Computed values

EAM (force field) gives Fe6Co in C2/m (+0.8% biaxial strain in the (001) plane) a volume of 11.8 Å³ per atom.
r2SCAN+rVV10 predicts that SbO in Pm-3m has a volume of 16.3 Å³ per atom.